With PBEsol at r²SCAN's lattice, we obtain for Au on Si's site next to interstitial H in diamond cubic Si (space group Fd-3m) (charge -1, C1 but nearly Cs symmetry, local vibrational mode: the only one, mainly a stretch of Au-H) a vibrational wavenumber in the harmonic approximation using a cell with 64 sites and a single k point of 1787 cm-1.